{"formula": "barium palladium sulfide Ba₂PdS", "sg": "R3̄m", "xc": "DFT-PBEsol", "remark": "doubtful", "electron band mass [m₀]": 0.30}
{"formula": "anti-K2NiF4-type K₄OBr₂", "case": "+3% uniaxial strain along [110], other dimensions held", "xc": "vdW-DF-cx", "electron band mass [m₀]": 0.39}
{"formula": "Cd1 Ge1 Rb2 Se4", "sg": "I4̄", "case": "+1.5% shear strain between [100] and [001]", "xc": "DFT-PBEsol", "electron band mass [m₀]": 0.27}
{"formula": "scandium aluminum oxide ScAlO₃", "sg": "R3̄c", "xc": "WC", "electron band mass [m₀]": 2.01}
{"formula": "Cd2La3YO8", "sg": "Amm2", "xc": "TASK", "electron band mass [m₀]": 0.71}
{"formula": "ordered Ga₀.₆Al₀.₄As₀.₄Sb₀.₆", "sg": "I4̄m2", "xc": "DFT (r2SCAN)", "electron band mass [m₀]": 0.06}
{"formula": "C₇H₁₀Se₅", "sg": "P1", "xc": "rVV10", "remark": "doubtful", "electron band mass [m₀]": 3.49}
{"formula": "C1 Cu1 N1", "sg": "P6mm", "case": "+2.4% biaxial strain in the (11-20) plane", "xc": "DFT (r2SCAN)", "electron band mass [m₀]": 0.38}
{"formula": "Sr3As2", "sg": "Fdd2", "xc": "DFT-PBEsol", "electron band mass [m₀]": 0.18}
{"formula": "In3Y4BN8", "sg": "P3m1", "case": "at 10 GPa", "xc": "LAK", "electron band mass [m₀]": 0.18}
{"formula": "silver cadmium gallium sulfide AgCd₂GaS₄", "sg": "Pmn2₁", "case": "-3% biaxial strain in the (001) plane", "xc": "PBEsol+D3(BJ)", "electron band mass [m₀]": 0.13}
{"formula": "Pb4 S1 Sn1 Te4", "sg": "I4/mmm", "xc": "rSCAN", "electron band mass [m₀]": 0.26}
{"formula": "C₂H₁₈CdN₂O₁₂S₂", "sg": "P1̄", "case": "at 1 GPa", "xc": "HSE06+D3(BJ)", "electron band mass [m₀]": 0.82}
{"formula": "indium oxide In₂O₃", "sg": "C2/m", "case": "+3% biaxial strain in the (001) plane", "xc": "DFT-PBEsol", "electron band mass [m₀]": 0.13, "expt.": "unstrained In2O3 (cubic, Ia-3): electron mass 0.3 m_e"}
{"formula": "As1 Ba1 F1 Mg1 O4", "sg": "C2/c", "xc": "DFT-PBEsol", "electron band mass [m₀]": 0.47}
{"formula": "COSe", "sg": "R3m", "xc": "HSE06+D3", "electron band mass [m₀]": 1.40}
{"formula": "C₈H₁₀", "sg": "P2₁/c", "case": "at 3 GPa", "xc": "r2SCAN+D3(BJ)", "electron band mass [m₀]": 1.70}
{"formula": "Ca2 O1 Po1", "sg": "P4/nmm", "xc": "mBJ", "electron band mass [m₀]": 0.39}
{"formula": "barium magnesium oxide Ba₄MgO₅", "sg": "I4/m", "xc": "DFT (r2SCAN)", "remark": "doubtful", "electron band mass [m₀]": 0.70}
{"formula": "strontium molybdenum sulfide SrMoS₄", "sg": "I4₁/amd", "case": "+4.5% biaxial strain in the (001) plane", "xc": "TASK", "electron band mass [m₀]": 0.81}
{"formula": "ordered Sr₀.₅Ca₀.₅TiO₃", "sg": "I4̄2m", "case": "on the lattice of SrCaHf2O6", "xc": "r2SCAN+rVV10", "electron band mass [m₀]": 0.84}
{"formula": "SrZrN2", "sg": "I-42d", "case": "at 3 GPa", "xc": "r2SCAN-L", "electron band mass [m₀]": 0.64}
{"formula": "Ag1 C1 N1 O1", "sg": "Cmcm", "case": "at 8 GPa", "xc": "rev-vdW-DF2", "electron band mass [m₀]": 0.54}
{"formula": "C10H18", "sg": "P21/c", "case": "at 1 GPa", "xc": "TM", "remark": "doubtful", "electron band mass [m₀]": 1.86}